| Compound | Space group | System | Theory | Calculated band gap [eV] | measured |
|---|---|---|---|---|---|
| BaSrTi2O6 | #225 | [110] axis strained uniaxially by +0.5% | r2SCAN | 2.20 | Ba0.5Sr0.5TiO3 (alloy, Pm-3m): optical gap 3.05 eV (film, spin-coated at 5500 rpm on Si, annealed at 850 C, Tauc plot from reflectance) |
| ordered In0.5Al0.5N | #156 | [0001] axis strained uniaxially by -1% | GW (G0W0 from PBE) | 1.85 | In0.5Al0.5N (alloy, wurtzite, P63mc): optical gap 2.56 eV (film, sputtered on sapphire, degenerate n-type 10^20-10^21 cm-3, Burstein-Moss shifted) |
| Pb2ZrTiO6 | P4/mmm | at 7.5 GPa | PBE | 2.27 | - |
| SnGeSiO6 | #3 | - | HSE06@PBE | 4.81 | - |
| ZrTa2WC4 | #65 | biaxially strained by +2% in the (010) plane | PBEsol | 0.00 | - |
| AlPS4 | P-42c | +2.4% biaxial strain in the (001) plane, other dimensions held | PBE+D3(BJ) | 2.55 | - |
| Mn3Fe3Ga2 | #12 | +2.4% equibiaxial strain in (010), other strain components zero | optB86b-vdW | 0.00 | - |
| VNbSe4 | #14 | spin-unpolarized | rev-vdW-DF2 | 0.00 | - |